LDA on r²SCAN+rVV10 geometries predicts that Si in place of Hf at the 180° domain wall on (010) in polar orthorhombic (Pca21) Hf0.5Zr0.5O2 (with the tetragonal pattern reversed and the polar layers in register, which is locally Pbca, cations ordered in planes that alternate along c, at +1% biaxial strain across the polar axis, charge 0, defect at (0, 0, 0) of the non-polar parent's cell, one defect per 53 Å² of wall, wall moving with oxygen crossing the cation plane) (remark: not checked against measurements; a lower path may be missing) has an E$_a$ for the wall step through the defect, easier direction of 0.710 eV, an energy barrier for the domain wall to step through the defect in the harder direction of 1.169 eV, a highest overall energy barrier for domain-wall motion past the defect in the easier direction of 1.337 eV and a largest overall uphill energy for the domain wall to get past the defect, harder of the two directions of 1.338 eV.
RPBE predicts that diffusion of the substitutional Ru–Al-vacancy pair along the Σ3 (111)[1$\bar{1}$0] STGB of CsCl-type IrAl (remark: not checked against measurements; not relaxed in its magnetic state) has a migration activation energy E$_a$,m parallel to [1$\bar{1}$0] of 1.61 eV, a migration activation energy E$_a$,m parallel to [11$\bar{2}$] of 1.61 eV, a lowest-direction migration energy relative to bulk of -1.71 eV and a migration barrier in the easiest direction minus the bulk's, plus the segregation energy of -1.44 eV.
HISS predicts that C on O's site with added H near the interface of amorphous HfO2 on amorphous InGa3Zn2O8 (1.9 Å into the amorphous InGa3Zn2O8 from interface 1) (remark: one site in one model; a metastable level in HSE06; the passivant doesn't stay bonded at the defect; includes a wider rearrangement of the stack; a lower state of another sort isn't counted; its depth differs with its charge; the same calculation in HSE06 missed its lab check) has an E$_t$ − E$_v$ (+4/+3), a-InGa$_3$Zn$_2$O$_8$ of 2.50 eV.
HSE06 hybrid DFT gives a Si vacancy with added H near the interface of nitrided SiO2 on 4H-SiC(11-20) (site 2.2 Å into 4H-SiC from slab interface 1) (remark: one site in one model; a nearby site is lower; a lower state of another sort isn't counted; not checked against measurements) an energy gained by moving H from an interstitial site 6.8 Å into 4H-SiC to the bound site, E$_F$ at the conduction-band edge of 4H-SiC of 3.32 eV.
r²SCAN+rVV10 gives rock-salt MgO with 1 Ga for Mg and 1 Li for Mg in 16 formula units (lowest arrangement found, stress-free, space group I4/mmm) (remark: not checked against measurements) a Li-site ECoN of 5.9, a maximum atomic displacement of Li relative to its ideal position of 0.00 Å, a mean distance between gallium and its coordinating neighbours of 2.013 Å, a shortest bond distance involving gallium of 1.972 Å, a Ga-site ECoN of 6 and a maximum atomic displacement of Ga relative to its ideal position of 0.00 Å.
r²SCAN on HSE06 geometries gives a substitutional silicon impurity at the hafnium site next to a substitutional carbon impurity at the oxygen site in baddeleyite-type HfO$_2$ (charge -1, spin 1/2, on the O site with 4 Hf at a mean 2.20 Å, about C1 symmetry, nucleus: Hf with 6 O at 2.02 to 2.31 Å and 1 C at 2.33 Å, 2.33 Å from the atom with the most spin) (remark: this charge is never the stable one; the isotropic part lacks core polarization) an isotropic hyperfine coupling constant of ¹⁷⁷Hf of 4.02 MHz and an axial part (A∥ − A$_{iso}$)/2 of the ¹⁷⁷Hf hyperfine tensor of 2.62 MHz.
rev-vdW-DF2 gives the reaction Ir(C2H4)2(Cp)* → Ir(cyclo[CCHCHCHCH])(C2H4)2* + H* on Ir(211) (remark: the barrier may be far too high, as the path may not begin at the reactant's lowest pose; it probably has a faster way to split) a C–H distance in the transition state, breaking bond of 1.42 Å, a magnitude of the imaginary frequency at the transition state in the rigid-slab approximation of 760 cm⁻¹, a net adsorbate charge at the transition state from Bader analysis of -0.30 e and a ΔZPE‡ (forward) of -0.07 eV.
r²SCAN ΔSCF on r²SCAN+rVV10 geometries predicts that a Ta atom (in C12H29N3Ta; bonded to 3 N, and to O of the surface) of reacted Ta(NtBu)(NEt2)3 (split into C12H29N3Ta (on O and Zr) and C4H10N (on Zr)) on bare monoclinic ZrO2(-111) (coverage 0.56 per nm²) (remark: not checked against measurements; other products may be lower; less sure for a transition metal in a compound) has a core-level Ta 4f7/2 binding-energy shift (relative to Ta bonded to 4 N in gaseous Ta(NtBu)(NEt2)3) of 1.17 eV, an initial-state part of the Ta 4f7/2 shift (relative to Ta bonded to 4 N in gaseous Ta(NtBu)(NEt2)3) of 2.06 eV and a final-state (screening) part of the Ta 4f7/2 shift (relative to Ta bonded to 4 N in gaseous Ta(NtBu)(NEt2)3) of -0.89 eV.
HSE06 on r²SCAN geometries gives an In atom (bonded to 5 O; 3.58 Å from the defect) at an O vacancy holding one H (charge -1; as H on metal; the missing O was bonded to 3 In and 1 Zn; nearest metals In at 1.7 Å, Zn at 1.7 Å, In at 2.1 Å, In at 2.5 Å and Ga at 3.6 Å) in amorphous InGaZnO$_4$ (remark: such values missed their lab check, which had only other elements; a learned potential made the glass; it may ionize in a larger cell; metals trap two of the electrons, and in HSE06 such forms are almost never as stable as charge +1) a nuclear quadrupole interaction constant C_Q(¹¹⁵In) of 229 MHz.
DFT (PBEsol) gives the band of the antisymmetric deformation of CH3 bonded to Si (6 modes per cell) at the reacting site after the step SiMe3(NMe2) → SiMe3* + NMe2* on bare hexagonal La2O3(0001) (1.2 nm² cell) (remark: not checked against measurements; the product may have lower forms; rough, from few k-points) an IR band intensity per simulation cell (sum over both field directions parallel to the surface) of 29 km/mol.
r²SCAN+rVV10 gives Hf$_{0.5}$Zr$_{0.5}$O$_2$:(La,W) in the polar Pca2₁ phase, on 6.25% and 3.12% of cation sites respectively (cell and ions relaxed to zero stress, single Zr$_{15}$Hf$_{14}$La$_2$WO$_{64}$ SQS cell, single-domain state, 1 along the long axis, 3 along P measured from the fluorite phase) (remark: not checked against measurements) an elastic stiffness coefficient c11 (Voigt notation) of 333 GPa, an elastic stiffness coefficient c22 (Voigt notation) of 377 GPa, an elastic stiffness coefficient c33 (Voigt notation) of 363 GPa, an elastic stiffness coefficient c23 (Voigt notation) of 127 GPa, an elastic stiffness coefficient c13 (Voigt notation) of 103 GPa and an elastic stiffness coefficient c12 (Voigt notation) of 133 GPa.
r²SCAN with semicore states gives an In atom (bonded to 5 O at 2.02 to 2.36 Å) in non-crystalline In–Ga–Zn oxide with [In]:[Ga]:[Zn] = 10:1:1 (defect-free quenched configuration #7) (remark: such values missed their lab check, which had only other elements; a learned potential made the glass) a nuclear quadrupole interaction constant C_Q(¹¹⁵In) of 333 MHz.
r2SCAN meta-GGA predicts that a Zn atom (bonded to 5 O; 3.57 Å from the defect) at interstitial H (charge -1; as H on metal; nearest metals In at 1.7 Å, Ga at 2.5 Å, Ga at 3.1 Å, Ga at 3.1 Å and In at 3.2 Å) in amorphous In-Ga-Zn oxide (In:Ga:Zn = 1:2:1) (remark: such values missed their lab check; a learned potential made the glass; usually not the lowest form at this charge; the sign means little, as η is near 1) has a C_Q (e²qQ/h) of ⁶⁷Zn of -10.1 MHz and an EFG tensor asymmetry of 0.95.
r2SCAN meta-GGA gives an O atom (bonded to 3 Ga; to 2 Ga without the defect; 2.69 Å from the defect) at an O vacancy holding two H (charge 0; as two H on metals; the missing O was bonded to 3 Ga; nearest metals Ga at 1.7 Å, Ga at 2.1 Å, Ga at 2.9 Å, Ga at 3.2 Å and Ga at 3.5 Å) in amorphous Ga$_2$O$_3$ (remark: not checked against measurements; a learned potential made the glass; with the core hole its sign may differ) an initial-state O 1s core-level binding energy shift relative to the O average in the defect-free film of -0.95 eV and an O 1s BE shift (initial state only, same atom, defective minus pristine) of 0.14 eV.
ωB97X-D3(BJ) predicts that gaseous Sn(CH3)2I2 has a total dipole moment of 3.06 D.
r²SCAN on r²SCAN+rVV10 geometries predicts that 2H-MoS$_2$ (P63/mmc) with a substitutional N_S density of 7.7×10²⁰ cm⁻³ (2.08% of the S sublattice) (layered bulk, neutral dopants in a periodic supercell, undoped r2SCAN+rVV10 lattice parameters, without SOC) (remark: not checked against measurements) has a doping-induced shift of the lowest level of the split conduction band edge of 0.043 eV, a spectral weight of the lowest sublevel of the split CBM of 84 %, an energy of the second-lowest split conduction-band-edge level in the doped crystal relative to the undoped edge of 0.202 eV and an unfolded spectral weight of the second-lowest component of the split conduction band minimum of 9 %.
RPBE at r²SCAN's lattice predicts that B on Ga's site next to interstitial Be in wurtzite GaN (space group P63mc) (charge +2, Cs symmetry, local vibrational mode: the 3rd highest of 13) has an ω$_{harm}$ of 834 cm⁻¹.
LDA on r²SCAN+rVV10 geometries predicts that the short-circuited CoSi$_2$/o-Hf$_{0.5}$Zr$_{0.5}$O$_2$/CoSi$_2$ heterostructure (polar Pca2_1 phase, Si-terminated electrodes, all layers (001)-oriented) (8 cation planes thick, ordered alloy, fluorite-type CoSi2 strained to fit the film, abrupt single-domain model, polarization counted from cubic fluorite, with 1/2 O removed and 1/2 F added for each outermost cation at its top interface) (remark: not checked against measurements; the electrode is strained by up to 5.1%; such voltages were far off in lab checks, mostly with the wrong sign) has a (φ$_n$^top − φ$_n$^bottom)/e at zero displacement field of -0.03 V.
r²SCAN on r²SCAN+rVV10 geometries predicts that an F atom (bonded to W, and to Al of the surface; one of 3 alike) of intact adsorbed WF6 on pristine aluminum (111) substrate (θ = 0.91 nm⁻²) (remark: partly dissociated, with a bond stretched by over 18%; at best metastable, as a reacted form is lower) has a ground-state partial charge on F from Bader analysis of -0.86 e, a final-state Bader charge of F, including the core-hole charge of -0.12 e, a ΔN$_{Bader}$ of the adsorbate (core-hole state minus ground state, overestimates charge transfer) of 0.58 and a max–min spread in initial-state F 1s chemical shifts among like atoms of 0.60 eV.
r2SCAN meta-GGA predicts that an extra H atom in amorphous Ru80P20 (in one cell, at the highest saddle of the easiest endless path, with nearby atoms Ru 1.74, Ru 1.76, Ru 1.83, Ru 2.10, Ru 2.21 Å away) (remark: a learned potential made the glass) has a Bader charge Q$_B$ of hydrogen of -0.19 e, an estimated hydrogen partial volume v_H of 3.0 Å^3 and a largest single-atom displacement in the host matrix (species: Ru) of 0.12 Å.
rev-vdW-DF2 gives AlI3 adsorbed on Al-terminated γ-TiAl(110) precovered with 4.4 N(CH3)2 per nm² (cell cross-section 1.37 nm^2) (remark: the surface itself rearranges; the layer rearranges into a higher form than its reference, and a lower one may exist) a net charge of the adsorbed species by Bader analysis of 0.05 e, a ΔΦ$_{ads}$ of 1.02 eV and a highest harmonic wavenumber of the adsorbate of 362 cm⁻¹.
HSE06-D3(BJ) on r²SCAN+rVV10 geometries gives HfSSe(S-Hf-Se)/SnS$_2$ in AbC BcA stacking, HfSSe on top and its atoms listed from the bottom (stacking sequence read from the bottom up, capital letters denote anions, lattice-matched by strain) (remark: not checked against measurements) a potential step (top vacuum minus bottom vacuum) of 12.0 mV.
r²SCAN+rVV10//rev-vdW-DF2 predicts that the reaction Co(tmeda)Cl* → CoCl* + tmeda* on Co(0001) (tmeda: tetramethylethylenediamine) (remark: this method puts whole depositions too far uphill; a pose with a barely broken bond is lower) has a reaction energy for separately adsorbed reactants and products of 0.47 eV.
r²SCAN+rVV10 predicts that the reaction Si-C + HCl → Si-Cl + H-C of one molecule with one Si-C bond in amorphous Si$_{40}$O$_{40}$N$_{18}$C$_{10}$H$_{14}$ cell representing SiOCN with 11 at.% H (single site chosen for a low-energy transition state: bond length 1.98 Å, Si under attack with 3 O and 1 C neighbors, departing C with 2 H and 2 Si neighbors and angles to the bond of 101°, 102° and 140°) (remark: not checked against measurements; the glass is a bond-switching model; includes a lasting rearrangement of the glass) has a pre-reactive complex energy relative to the separated reactants (free molecule and empty glass) of 0.17 eV.